| Compound | Symmetry | Case | Method | Remark | Result |
|---|---|---|---|---|---|
| C_Si + H near the 4H-SiC/SiO2 interface (polar faces) | - | in the 4H-SiC, 6.4 Å away from interface 2 with SiO2, C face (000-1) | HSE06 hybrid DFT | one site in one model; the passivant doesn't stay bonded at the defect | total spin moment in charge state +1 0.00 Bohr magnetons |
| OH adsorbed on Mo(110) precovered with 2.9 (CH3)3CN per nm² | - | 1.75 nm² cell | r²SCAN+rVV10//rev-vdW-DF2 | the same calculation in rev-vdW-DF2 missed its lab check on clean surfaces; the clean surface's cell may differ in width | change in E_ads with respect to the pristine surface (positive = less strongly bound) 0.09 eV |
| zincblende gallium phosphide | F-43m | V_Ga-H_i, charge 0, spin 1, about C3v symmetry, nucleus: P with 4 Ga at 2.36 to 2.38 Å, 3.91 Å from the atom with the most spin, mean of 6 alike | DD-PBE0 on HSE06 geometries | - | net spin within the atom's Voronoi cell 0.043 electrons |
| adsorbed V monomer on graphene | - | - | r²SCAN+rVV10 | - | shortest distance to an C atom at the transition state of the lowest-barrier hop 2.28 Å; perpendicular height at the transition state for the most favourable hop, referenced to the clean surface's highest atom 2.14 Å; Bader partial charge at the lowest-barrier hop's transition state 0.56 e; magnitude of the adatom's Hirshfeld spin moment at the transition state of the lowest-barrier hop 4.03 Bohr magnetons |
| single Fe adatom at a square-microfacet (A-type) step on the Pt(111) surface | - | - | transition-state theory on RPBE with PBEsol's prefactor | the same calculation in r2SCAN+rVV10 missed its lab check on barriers | periphery-diffusion hopping rate per path along the foot of the step at 25 °C 1.5 s⁻¹; periphery-diffusion hopping rate per path along the foot of the step at 100 °C 520 s⁻¹; periphery-diffusion hopping rate per path along the foot of the step at 250 °C 410000 s⁻¹; periphery-diffusion hopping rate per path along the foot of the step at 400 °C 1.6e+07 s⁻¹ |
| surface reaction SiH2Cl2(a) → SiH2Cl(a) + Cl(a) on the Si termination of NbSi2(10-12) in the presence of 13.7 preadsorbed Si atoms per nm² | - | cell cross-section 1.53 nm^2 | optB88-vdW//rev-vdW-DF2 | the same calculation in rev-vdW-DF2 missed its lab check on clean surfaces' barriers; the layer has a lower arrangement that the search missed; it binds differently on the clean surface | E_TS(covered) − E_TS(clean), both relative to the gas phase 0.65 eV |
| one Sr atom on free-standing monolayer 1H-MoS2 with three empty S columns about one ring | - | - | rev-vdW-DF2 on r²SCAN+rVV10 geometries | the same calculation in r2SCAN+rVV10 missed its lab check; a lower state that displaces an atom of the sheet isn't counted | E_bind at the most favourable binding site, free-atom reference, positive when bound 4.59 eV; energy of the most strongly bound site measured from the adatom state on the pristine sheet -3.29 eV |
| tantalum (110) surface with a quarter of its top-layer atoms replaced by manganese | - | - | r²SCAN+rVV10 | the clean slab's structure differs between functionals; the added element's arrangement is assumed | workfunction 4.64 eV |
| fluorinated rutile SnO2(110), with 9.3 F per nm² | - | reaction Sn(HCOO)3* + F* + HCOOH(g) → Sn(HCOO)4* + HF(g) at a top Sn atom (originally bonded to 5 O and 1 F), 1.29 nm² cell | ωB97M-V//r²SCAN+rVV10 | not checked against measurements; a state may be metastable; sensitive to the slab's thickness | energy change on ligand uptake 1.44 eV |
| amorphous SiO2 slab with 2.1 –OSiMe3/nm² and 2.1 OH/nm² on its surface | - | O atom (in C5H8O2; bonded to H and C; donating an H bond to O) of reacted acetylacetone (enol) (turned into C6H11O2 (with CH3 from the slab, on Si)), surface coverage 0.69 nm⁻² | r²SCAN ΔSCF on r²SCAN+rVV10 geometries | its lab check passed, but had no case like this; one small patch, and a learned potential made the glass; the surface is metastable, as it has a lower form; other products may be lower | binding energy E_b of the oxygen 1s level with respect to the vacuum level of the surface without adsorbates (calibrated to one measured line) 537.74 eV; XPS chemical shift of O 1s from the substrate component 0.16 eV; O 1s initial-state shift vs. the substrate line -0.19 eV; relaxation contribution to the O 1s chemical shift with respect to the substrate peak 0.35 eV |
| cleavage of the Si-N bond in Si(OH)F2-NHSiH3 (Si3N4 cluster model) by aqueous F⁻ in the presence of NH4⁺ | - | 1 M pre-complexed etchant, +3 explicit H2O, associative route | LC-ωPBE-D3(BJ)/SMD//B3LYP-D4 | this method missed its lab check; the change with temperature is unreliable; ωB97M-V's Si-N barriers are far below those from measured etch rates | lg(k/s⁻¹) per bond from Eyring theory at 80 °C and c(preassociated etchant) = 1 mol/L 6.3 |
| gaseous CaI | - | name: calcium monoiodide | G0W0@ωB97X-D3(BJ)//ωB97X-D3(BJ) | not checked against measurements | E_B of occupied level 1 (numbered from the HOMO, degenerate levels grouped) 6.2 eV; E_B of occupied level 2 (numbered from the HOMO, degenerate levels grouped) 9.2 eV; E_B of occupied level 3 (numbered from the HOMO, degenerate levels grouped) 10.0 eV; E_B of occupied level 4 (numbered from the HOMO, degenerate levels grouped) 19.7 eV |
| epi-Si0.5Ge0.5 on (001) Si with no strain relaxation | - | Ge atom (bonded to 3 Si at 2.38 to 2.42 Å and 1 Ge at 2.43 Å; 3.8 Å from the defect's centre; 0.7 Å into the Si0.5Ge0.5 from the interface) at a Ge vacancy (charge -1; spin moment 1 μB; 3.5 Å into the Si0.5Ge0.5 from the interface) in a stack | r²SCAN ΔSCF on HSE06 geometries | atoms' shifts narrowly missed their lab check; one small model of the interface; the mean of any spin-split line | E_B(Ge 2p) − ⟨E_B⟩(Ge 2p inside defect-free Si0.5Ge0.5) -0.34 eV |
| aqueous-phase [Bi(C2H6NO)(C2H8NO)(H2O)4]3+ | - | distorted pentagonal bipyramidal, singlet, ligand bound by 1 alcohol O, 1 alcohol OH and 1 amine N, protonated at amine N and coordinated alcohol O; ligand, in any protonation state: ethanolamine | B3LYP-D4/C-PCM with no outer waters | - | bond length r(O-H) at the H bearing the most positive charge 0.972 Å; vibrational ZPE 787.8 kJ mol⁻¹; co-ordination number of the bismuth centre 7 |
| B1 magnesium oxide | - | point defect Pt_Mg, charge +1, spin 1/2, about D4h symmetry, nucleus: Mg with 6 O at 2.07 to 2.15 Å, 3.01 Å from the atom with the most spin, mean of 8 alike | PBEsol on HSE06 geometries | - | ²⁵Mg nuclear quadrupole coupling constant 2.13 MHz; net spin within the atom's Voronoi cell -0.001 electrons |
| wurtzite AlN | P63mc | Li on Al's site next to S on N's site, in its lowest form at each charge | HSE06 hybrid DFT | its two charges lie on unlike sites or axes; not checked against measurements | (+1/0) charge transition level above the VBM at -1.5% hydrostatic volume change 0.826 eV; (+1/0) charge transition level above the VBM at +1.5% hydrostatic volume change 0.838 eV; ε(+1/0) − E_VBM at -2% biaxial (001) strain 0.984 eV; ε(+1/0) − E_VBM at +2% biaxial (001) strain 0.718 eV; Fermi level above E_V at which the stable charge state changes between +1 and 0, for the lowest-energy defect orientation at -1% strain under uniaxial stress along [100] 0.870 eV; Fermi level above E_V at which the stable charge state changes between +1 and 0, for the lowest-energy defect orientation at +1% strain under uniaxial stress along [100] 0.806 eV |
| bare tetragonal SrTiO3(001), SrO-ended | - | recoil ejection of O from the surface, kick along the outward normal to the O atom, which has 1 O-Ti and 4 O-Sr bonds to the surface and is outermost, 1.21 nm² cell at 0 K, one trajectory after a recoil of 10.05 eV | r²SCAN molecular dynamics | the fragment may still share charge with the slab where its flight was stopped | instantaneous E_k of O in the surface-normal direction at 4.98 fs 9.04 eV; instantaneous E_k of O in the surface-normal direction at 10.36 fs 7.45 eV; instantaneous E_k of O in the surface-normal direction at 15.29 fs 6.08 eV; instantaneous E_k of O in the surface-normal direction at 21.96 fs 4.68 eV; instantaneous E_k of O in the surface-normal direction at 29.52 fs 3.72 eV; instantaneous E_k of O in the surface-normal direction at 36.47 fs 3.16 eV |
| BN (boron nitride) | F-43m | point defect N_B, charge -1, spin 1/2, about Cs symmetry, nucleus: N with 4 B at 1.54 to 1.57 Å, 2.38 Å from the atom with the most spin, mean of 2 alike | HSE06 hybrid DFT | - | ¹⁴N Fermi contact hyperfine constant 8.26 MHz; ¹⁴N anisotropic hyperfine constant b (A∥ = a + 2b) 1.11 MHz; ¹⁴N nuclear quadrupole coupling constant -0.39 MHz; quadrupole asymmetry parameter 0.04; net spin within the atom's Voronoi cell 0.019 electrons; atomic s spin population ρ_s (PAW sphere) 0.003 electrons |
| near-interface Ge dangling bond with three O back-bonds at GeO2/Ge(110) | - | 2.0 Å into the amorphous GeO2 from interface 2, total charge 0, reaction: Ge• + H2 → Ge-H + H | r²SCAN+rVV10 | one path at one site in one model; an end point may not be fully relaxed; not checked against measurements | energy barrier from the initial state to the transition state 1.21 eV |
| 2H-molybdenum diselenide | - | point defect Li_i | r²SCAN+rVV10 with HSE06 band edges + a hydrogenic model with r²SCAN's band mass | a lower state may be missing | E(+1/0) - E_VBM 1.34 eV; donor ionization energy (+1/0) 0.05 eV |
| Bi | R-3m | cleavage on the (11-20) plane, A7 structure, cut between atomic planes 2.27 Å apart | RPBE on rescaled r²SCAN geometries | not checked against measurements; may depend on the slab's thickness | relaxed W_sep (1×1 cell, total for the two surfaces) 0.692 J/m2 |
| a-In–Ga–Zn–O with cation ratio In:Ga:Zn = 1:3:2 | - | Zn atom (bonded to 4 O; 3.59 Å from the defect) at interstitial H (charge +1; as a hydroxyl; nearest metals Ga at 2.4 Å, Zn at 2.6 Å, Ga at 2.7 Å, Ga at 2.9 Å and Zn at 3.0 Å) | HSE06 on r²SCAN geometries | such values missed their lab check; a learned potential made the glass | C_Q(⁶⁷Zn) -24.4 MHz |
| rhombohedral lanthanum aluminate | - | point defect Sb_Al, net spin moment: 0 μB for charge +2, 1 μB for charge +1 | DD-r²SCAN | one charge is never the lowest (negative U); such values missed their lab check | vertical defect-to-conduction-band transition energy, initial charge +1 2.37 eV; vertical photoluminescence energy for hole capture at charge +1 3.88 eV |
| B_Si–H complex near the SiO2/Si(001) interface (model 3) | - | located in Si, interface 1 at a distance of 3.5 Å | HSE06 hybrid DFT | one site in one model; this method missed its lab check | isotropic Si-29 hyperfine coupling constant of the atom with the largest spin density, charge state -1 -183.9 MHz |
| silicon (100)-(2×1) with a single bromine on each dimer atom | - | etch step (*Si)2(*SiBr)SiBr + Cl(g) → (*Si)2SiBrCl + *SiBr• (Cl• breaking the Si-Si dimer bond), 1.18 nm^2 surface supercell | r²SCAN+rVV10 | - | new silicon–chlorine bond length in the product 2.08 Å |
| the reaction Al(CH3)2BrCl* → Al(CH3)2Br* + Cl* on Al-terminated D023-ZrAl3(110) | - | - | harmonic transition-state theory on rev-vdW-DF2 | this method missed its lab check on barriers | log10 of the forward rate constant in s⁻¹ at 200 °C 7.5; log10 of the forward rate constant in s⁻¹ at 300 °C 8.4; log10 of the forward rate constant in s⁻¹ at 400 °C 9.0; log10 of the reverse rate constant in s⁻¹ at 300 °C, per site at unit coverages 5.1 |
| NH2/H-terminated GaN(10-10) (one NH2 on each surface Ga, one H on each surface N) | - | band of the bend of NH bonded to three Ga (2 modes per cell) at the reacting site after the step N-H* + HfCl4 → N-HfCl3* + HCl, supercell cross-section 1.0 nm² | r²SCAN+rVV10 | the product may have lower forms | intensity-weighted band center in the harmonic approximation 982 cm^-1; harmonic band position after H → D exchange 749 cm^-1 |
| SnF4(001) | - | reaction Sn* + F* + HBr(g) → SnBr* + HF(g) at a top Sn atom (originally bonded to 6 F), 1.65 nm² cell | ωB97M-V//r²SCAN+rVV10 | not checked against measurements | energy change on ligand uptake -0.56 eV |
| amorphous In-Zn oxide (In:Zn = 5:1) | - | O atom (neighbours In at 2.08 Å (which has 5 O), In at 2.11 Å (5 O), In at 2.27 Å (6 O), In at 2.27 Å (5 O)), defect-free, quenched sample 2, 1 eV broadening, energy scale calibrated to ZnO's measured peak | r²SCAN with a full core hole | not checked against measurements; a learned potential made the glass | σ_peak (O K-edge absorption, 1st of 3 peaks) 1.20 Mb; X-ray absorption cross-section σ at the 2nd of 3 O K-edge peaks 0.83 Mb; O K-edge XAS peak height (absolute cross section, 3rd of 3 peaks) 0.69 Mb |
| amorphous InGaZnO4 with a surface OH density of 6.9 nm⁻² | - | band of the O-H stretch of OH bonded to Al and In (one mode per cell) at the reacting site before the step O-H* + O-AlMe2* → (O)2AlMe* + CH4 (earlier: AlMe3 monomer binds at O-H and loses Me as CH4), supercell cross-section 1.2 nm² | r²SCAN+rVV10 | not checked against measurements; one small patch, and a learned potential made the glass; noisy force constants | out-of-plane IR intensity per cell 19 km/mol |
| gaseous IrMe2 | - | name: dimethyliridium | binary-encounter-Bethe (BEB) theory on G0W0 levels//ωB97X-D3(BJ) | not checked against measurements | total electron impact ionisation cross-section at 50 eV 14.6 Å²; total electron impact ionisation cross-section at 70 eV 15.0 Å²; total electron impact ionisation cross-section at 100 eV 14.4 Å²; total electron impact ionisation cross-section at 200 eV 11.2 Å²; total electron impact ionisation cross-section at 500 eV 6.53 Å²; total electron impact ionisation cross-section at 1000 eV 3.94 Å² |
| amorphous In-Ga oxide (In:Ga = 3:1) | - | O atom (bonded to 2 In and 1 Ga at 1.84 to 2.14 Å), defect-free, quenched sample 6 | r²SCAN with semicore states | such values missed their lab check; a learned potential made the glass | ¹⁷O quadrupolar coupling constant C_Q 4.61 MHz |